Task: estimate the r²SCAN result for W on Ga's site with added F near the interface of amorphous Al2O3 on amorphous InGaZnO4 (6.7 Å into the amorphous InGaZnO4 from interface 1) (remark: one site in one model; includes a wider rearrangement of the stack; not checked against measurements).
Answer: binding energy versus interstitial F 6.3 Å into amorphous InGaZnO₄, positive if bound, p-type limit with EF at the a-InGaZnO₄ VBM -0.29 eV, Eb(F) referenced to F interstitial 6.3 Å inside a-InGaZnO₄, bound > 0, EF = midgap of a-InGaZnO₄ 0.49 eV and EB, positive when bound, relative to interstitial F 6.3 Å deep in amorphous InGaZnO₄, EF = E_CBM of amorphous InGaZnO₄ 0.49 eV

Q: What does rev-vdW-DF2//r2SCAN+rVV10 give for the reaction OH(surface) + HF(g) → F(surface) + H2O(g) on hydroxylated α-Al₂O₃(0001) with 15.3 bridging OH/nm², after substitution of 15.3 OH/nm² by F (surface unit cell of 1.37 nm²) (remark: not checked against measurements)?
A: The ΔEr averaged over coverage from 0 to this value is -0.43 eV and the mean ΔE_rxn from 10.2 nm⁻² up to this coverage is -0.27 eV.

Task: estimate the r²SCAN result for wurtzite AlN with Ca on 8.33% of the cation sites and Ti on 8.33% of the cation sites ((0001) film at +1% biaxial strain, one quasi-random Al40Ca4Ti4N48 cell, single domain) (remark: the same calculation in r2SCAN+rVV10 missed its lab check).
Answer: clamped-film piezoelectric coefficient d33,f along the film normal 6.79 pm/V

Task: estimate the r2SCAN+rVV10//rev-vdW-DF2 result for AlCl₃F/RuAl(100) (Al-terminated) (remark: the same calculation in rev-vdW-DF2 missed its lab check).
Answer: formation energy referenced to solid Al and gas-phase HCl, HF and H₂ -8.36 eV

Task: estimate the PBE0-D3(BJ)//ωB97X-D3(BJ) result for the gas-phase dissociative ionization e⁻ + Sc(SiMe3)Cl2 → Sc(SiMe3)Cl + Cl⁺ + 2 e⁻ (remark: not checked against measurements).
Answer: 0 K thermochemical limit for the reaction 18.17 eV

Q: What does TASK on r2SCAN geometries give for the 3C polytype of SiC (F-43m) with antimony substituting for 3.7% of the silicon at a dopant density of 1.8×10²¹ cm⁻³ (neutral dopants on a regular lattice, r2SCAN cell of the dopant-free crystal, SOC off) (remark: not checked against measurements)?
A: The Fermi energy measured from the bottom of the conduction band for rigid filling of the undoped host bands with as many electrons is 0.761 eV and the g(EF) of the undoped host in the rigid-band model at equal electron concentration is 4e+21 per eV per cm³.

Q: What does LAK on r2SCAN geometries give for an O atom (bonded to 2 In and 1 Ga; 2.96 Å from the defect) at interstitial H (charge -1; as H on metal; nearest metals In at 1.8 Å, In at 1.8 Å, In at 3.2 Å, In at 3.3 Å and In at 3.5 Å) in amorphous oxide with a metal composition of In:Ga:Zn = 10:1:1 (remark: such values missed their lab check; a learned potential made the glass; usually not the lowest form at this charge; includes a lasting rearrangement of the glass)?
A: The ¹⁷O quadrupole coupling constant (C_Q) is 3.87 MHz.

Task: estimate the ωB97M-V/SMD//B3LYP-D4 with no outer waters result for the complexation equilibrium [Zn(H₂O)₆]²⁺ + H₂NSO₃⁻ ⇌ [Zn(H₂NSO₃)(H₂O)₅]⁺ + H₂O in water (ligand, in any protonation state: sulfamate) (remark: this method missed its lab check; the method's mean absolute error on like measurements is 8.1 log units).
Answer: log10 of the association constant at 25 °C 1.6 and standard Gibbs energy of reaction (ΔrG°) at 25 °C -9.4 kJ/mol

Q: What does r2SCAN+rVV10 give for the reaction N-[C2H6ClSi]* + HfCl4 → N-HfCl3* + [C2H6ClSi]Cl at a full inhibitor layer of dichlorodimethylsilane (bound by SiMe2Cl2 + H* → SiC2H6Cl* + HCl; 2.6 per nm²) on amorphous Si₃N₄ with 4.3×10¹⁴ cm⁻² NH₂ and 4.3×10¹⁴ cm⁻² NH (1.16 nm² surface unit cell) (remark: one patch of a glass that a learned potential made; the slab has a lower form)?
A: The transition-state Bader charge of the reacting N atom is -2.13 e, the transition-state Bader charge of the reacting Si atom is 2.82 e, the transition-state Bader charge of the reacting Hf atom is 2.52 e and the transition-state Bader charge of the reacting Cl atom is -0.71 e.

Q: What does HSE06 give for a Zn–Zn defect pair (Zn_Si–Zn_Si) in diamond cubic Si (Fd-3m, #227) (charge -1, spin 1/2, about C2h symmetry, nucleus: Si with 4 Si at 2.36 Å, 3.84 Å from the atom with the most spin, mean of 4 alike) (remark: probably depends on the cell's size; the isotropic part lacks core polarization)?
A: The ²⁹Si isotropic hyperfine coupling constant is -3.66 MHz and the anisotropic HF interaction constant b for ²⁹Si (defined by A∥ = a + 2b) is -1.80 MHz.

Task: estimate the r²SCAN result for a P substitutional on Hf (P_Hf) in monoclinic HfO₂ (charge +1, C1 symmetry, local vibrational mode: the 3rd highest of 4, mainly a stretch of O-P) (remark: its lab check passed, but had no case like this).
Answer: harmonic isotopic shift on replacing ¹⁶O with ¹⁸O at a site 1.56 Å from the defect's P -31.1 cm⁻¹

Task: estimate the CCSD(T)//ωB97X-D3(BJ) result for the gas-phase bond fission of CHI₂ yielding CHI + I (remark: not checked against measurements; a ground state's spin is unsure; spin-contaminated).
Answer: bond cleavage energy at 0 K 2.43 eV

Task: estimate the r2SCAN+rVV10 result for tricarbonyl(trimethylenemethane)ruthenium adsorbed on a full inhibitor layer of trimethoxy(propyl)silane (bound by Si(nPr)(OMe)3 → SiC6H15O3* + ½ H2; 1.8 per nm²), less one molecule per cell, on bare Pt(111) (1.67 nm² cell) (remark: not checked against measurements).
Answer: adsorption energy of the intact molecule, negative when bound -3.73 eV

Task: estimate the ωB97M-V//r2SCAN+rVV10 result for Ge2H6 adsorbed on amorphous Si₂N₂O substrate exposing 1.7 NH₂, 3.4 OH and 3.4 NH sites per square nanometer (1.18 nm² surface unit cell) (remark: not checked against measurements; one patch of a glass that a learned potential made; the slab has a lower form).
Answer: adsorption energy of the intact molecule, negative when bound -0.55 eV

Task: estimate the r²SCAN result for P diffusion along the Σ5(210)[001] STGB in fcc Cu (remark: this method missed its lab check).
Answer: activation energy Q for diffusion parallel to [001], incl. any defect formation 0.91 eV, activation energy Q for diffusion parallel to [1-20], incl. any defect formation 1.37 eV, activation energy in the easiest direction minus the bulk value -0.60 eV and activation energy in the easiest direction minus the bulk value, plus the segregation energy -1.50 eV

Task: estimate the RPBE on rescaled rev-vdW-DF2 geometries result for inward diffusion of O at the Si-terminated C54-TiSi2(111) surface (axes a < b < c, the most weakly bound atom of an adsorbed layer of 10.3 O atoms/nm² (7 per cell), with the others left on the surface, from its most stable site up to 2.15 Å deep to that 2.15 to 4.3 Å deep) (remark: not checked against measurements; the clean surface is partly reconstructed; metastable, as a structure with another adatom moved lies lower).
Answer: overall activation barrier Ea (not ZPE-corrected) 1.72 eV